DFT results

Q: What does r2SCAN give for GaSnO2F (P4mm)?
A: The electric field gradient (EFG) V_zz at oxygen nuclei is 5.11 ×10²¹ V/m², the O quadrupolar asymmetry parameter η_Q is 0.37, the absolute value of eQV_zz/h at the oxygen nucleus is 3.16 MHz, the highest-frequency O NQR line is 0.924 MHz, the electric field gradient (EFG) V_zz at fluorine nuclei is 11.0 ×10²¹ V/m² and the F quadrupolar asymmetry parameter η_Q is 0.00.

Task: estimate the r2SCAN result for LaTiAsO (P4/nmm).
Answer: electric field gradient (EFG) V_zz at oxygen nuclei 0.71 ×10²¹ V/m², O quadrupolar asymmetry parameter η_Q 0.00, absolute value of eQV_zz/h at the oxygen nucleus 0.438 MHz and highest-frequency O NQR line 0.131 MHz